Calculated properties

Crystal  Symmetry  Case  Method  Remark  Result
GeSi<sub>3</sub>  P-4m2  cadmium substituting for germanium, chemically ordered alloy  DD-RSH-CAM  a further charge may be stable; this method missed its lab check  highest stable charge 0.00 e
hydroxylated monoclinic HfO2(001), with 7.6 bridging OH per nm²  -  reaction O-H* + (O)2HfCl2* → (O)3HfCl* + HCl (later ligand exchange; following O-H* + HfCl4 → O-HfCl3* + HCl and then O-H* + O-HfCl3* → (O)2HfCl2* + HCl; the grafted Hf is bonded to three O of the surface; one surface proton has also moved), 1.06 nm² cell  transition-state theory on ωB97M-V//r²SCAN+rVV10  r2SCAN+rVV10 missed its lab check on barriers; may be largely strain; the products lie above the transition state; the saddle may be that of another motion  log10 of the rate constant of crossing the barrier in s⁻¹ (100 °C) -6.7; log10 of the rate constant of crossing the barrier in s⁻¹ (200 °C) -2.3; log10 of the rate constant of crossing the barrier in s⁻¹ (300 °C) 0.6; log10 of the rate constant of crossing the barrier in s⁻¹ (400 °C) 2.6
GaInO<sub>4</sub>Zn  P2/m  nitrogen interstitial, Ga and Zn ordered in rows, charge +2, C1 symmetry, local vibrational mode: the 2nd highest of 3 found about its light atoms, an asymmetric O-N-O stretch  RPBE at r²SCAN's lattice  its lab check passed, but had no case like this; further local modes may be missing  harmonic wavenumber 946 cm-1
W  Im-3m  in shear on (110) along [001], other stresses relaxed  r²SCAN  -  strain energy (at 21% shear strain) 294.7 meV/atom; strain energy (at 24.5% shear strain) 388.6 meV/atom; strain energy (at 28% shear strain) 490.8 meV/atom; strain energy (at 31.5% shear strain) 597.1 meV/atom; strain energy (at 35% shear strain) 704.1 meV/atom; strain energy (at 38.5% shear strain) 804.9 meV/atom
gas-phase reaction Nb(O)Et3 → Nb(O)Et2 + Et  -  -  a collision-limit estimate on ωB97M(2)//PBE0-D3(BJ)  not checked against measurements  log10 of an upper bound on the high-pressure rate constant in s⁻¹ (200 °C) -10.5; log10 of an upper bound on the high-pressure rate constant in s⁻¹ (300 °C) -5.4; log10 of an upper bound on the high-pressure rate constant in s⁻¹ (400 °C) -1.8
SiMe4 adsorbed on Si(111), with one H on each top Si atom  -  undissociated, 0.87 molecules/nm²  r²SCAN+rVV10  -  deformation energy of the surface 0.00 eV; deformation energy of the adsorbate 0.00 eV; interaction energy of the deformed adsorbate and surface -0.26 eV; nonlocal dispersion term of the adsorption energy -0.23 eV
the gas-phase dissociation Ta(NtBu)H2 → TaH2 + NtBu  -  -  B2GP-PLYP-D3(BJ)//ωB97X-D3(BJ)  not checked against measurements; a ground state's spin is unsure  bond dissociation energy at 0 K 6.76 eV
elementary step CuO(hfac)* → hfac* + CuO* over Cu(111)  -  hfac: hexafluoroacetylacetonate  RPBE//rev-vdW-DF2  the top lies below the separated reactants or products  activation barrier from the adsorbed reactant 1.09 eV
α-quartz O<sub>2</sub>Si  -  carbon interstitial, charge -1, C1 symmetry, local vibrational mode: the highest of 2, mainly a stretch of O-C  r²SCAN  its lab check passed, but had no case like this  harmonic wavenumber 1300 cm-1; harmonic wavenumber (¹³C in place of ¹²C at the defect's C) 1275 cm-1; harmonic wavenumber (¹⁸O in place of ¹⁶O at an O 1.34 Å from the defect's C) 1273 cm-1
B4 OZn  -  ruthenium substituting for zinc, charge +3, spin 1/2, about Cs symmetry, nucleus: O with 1 Ru at 1.77 Å and 2 Zn at 2.17 Å, 1.77 Å from the atom with the most spin  HSE  the sign means little, as η is near 1  quadrupole coupling eQVzz/h of ¹⁷O -4.44 MHz; field-gradient asymmetry η 0.92
atomic Cl on the stepped Ir(211) surface  -  chlorine in the energetically favored site, area density 1.4 nm⁻²  rev-vdW-DF2  this method missed its lab check on pure metals  adsorption energy (Cl taken from gaseous HCl minus ½ H2, negative if exothermic) -1.70 eV
*CH<sub>3</sub>OH + *O → *CH<sub>3</sub>O + *OH on Ru(10-15)  -  -  optB88-vdW//rev-vdW-DF2  not checked against measurements  reaction energy (each species adsorbed separately) -0.46 eV
monoclinic (P21/c) HfO2 with Be on 3.12% of the cation sites and compensating vacancies on 1.56% of the O sites  -  clamped to the polar phase's (001) plane at +2% biaxial strain, in its own lowest orientation, one quasi-random Hf31BeO63 cell  HSE06 on r²SCAN+rVV10 geometries  not checked against measurements  calculated band gap (counting any defect levels) 5.41 eV
Al-covered Mo(111) surface (atomic Al adlayer)  -  lateral cell area: 1.2 nm²  RPBE//rev-vdW-DF2  not checked against measurements; at best metastable in rev-vdW-DF2  mean formation energy per adsorbate (17.5 per nm², against Al(s)) -0.66 eV
[Zn(C<sub>3</sub>H<sub>6</sub>NO<sub>2</sub>)(H<sub>2</sub>O)<sub>4</sub>]⁺(aq)  -  octahedral, singlet, ligand bound by 1 amine N and 1 carboxyl O; ligand, in any protonation state: L-alaninate  ωB97M-V/SMD//B3LYP-D4 with 12 explicit outer waters  -  total intrinsic atomic orbital charge on the outer waters 0.26 e
HfO<sub>2</sub>:(Sc,Nb) in the polar Pca2₁ phase, on 3.12% and 3.12% of cation sites respectively  -  σ = 0, Hf<sub>30</sub>ScNbO<sub>64</sub> SQS (one configuration), lowest path found for P reversal of 32 f.u., no constraint on the path  HSE06 on r²SCAN+rVV10 geometries  not checked against measurements  switching barrier 67.3 meV per formula unit
am-Al<sub>2</sub>O<sub>3</sub> with a surface OH concentration of 7.2 per nm²  -  C atom (in a molecule with no bond to the surface; bonded to H and 2 C; one of 5 alike) of intact adsorbed PhSH, adsorbed at an areal density of 0.90/nm²  r²SCAN ΔSCF on r²SCAN+rVV10 geometries  not checked against measurements; one small patch, and a learned potential made the glass; the surface is metastable, as it has a lower form  core-level C 1s binding-energy shift (relative to C bonded to H and 2 C in gaseous PhSH, 1.39 and 1.40 Å from its heavy neighbours) -0.17 eV; initial-state part of the C 1s shift (relative to C bonded to H and 2 C in gaseous PhSH, 1.39 and 1.40 Å from its heavy neighbours) 0.65 eV; final-state (screening) part of the C 1s shift (relative to C bonded to H and 2 C in gaseous PhSH, 1.39 and 1.40 Å from its heavy neighbours) -0.82 eV
reaction PCl<sub>2</sub>(SH)(g) + e⁻ → PCl<sub>2</sub>(g) + SH⁻(g)  -  -  B2GP-PLYP-D3(BJ)//ωB97X-D3(BJ)  not checked against measurements  thermochemical threshold energy at 0 K 0.39 eV
monoclinic ZrO2  P21/c  Hg on Zr's site, net spin 1 μB at charge -1 and 0 μB at charge -2  HISS  one charge is never the lowest (negative U)  mass-weighted displacement ΔQ between the charge states (-1/-2) 2.60 amu^½ Å; largest displacement of an atom between the charge states (-1/-2) 0.16 Å
β-N<sub>4</sub>Si<sub>3</sub>  -  carbon–carbon complex (C<sub>Si</sub>–C<sub>N</sub>), charge -1, Cs symmetry, atom: one of the defect's two C, with 1 C and 2 N as neighbours  r²SCAN  further local modes may be missing  single-atom (Einstein) wavenumber (stiffest axis, with all other atoms held) 1169 cm-1; single-atom (Einstein) wavenumber (middle axis, with all other atoms held) 866 cm-1; single-atom (Einstein) wavenumber (softest axis, with all other atoms held) 562 cm-1
2H-S<sub>2</sub>W  P6<sub>3</sub>/mmc  carbon substituting for sulfur  r²SCAN+rVV10 with HSE06 band edges  -  zero phonon line (electron capture at charge 0) 0.93 eV; relaxation energy (electron capture at charge 0) 0.07 eV; emission width at 300 K (electron capture at charge 0) 0.15 eV
two-atom system of uncharged P and Sc in free space  -  lowest-energy electronic solution found, interaction potential in units of the bare nucleus–nucleus Coulomb energy  scalar-relativistic r²SCAN  not checked against measurements  screening function (0.15 Å apart) 0.362; screening function (0.2 Å apart) 0.277; screening function (0.25 Å apart) 0.220; screening function (0.3 Å apart) 0.181; screening function (0.35 Å apart) 0.145; screening function (0.4 Å apart) 0.117
extra Cu atom in organosilicate glass (SiCOH) with CH<sub>2</sub> as a quarter of its bridges  -  defect charge 0, ensemble average over cells  r²SCAN  not checked against measurements; the glass is a bond-switching model; a saddle is unconfirmed  barrier to migrate 10 Å from its lowest site 0.96 eV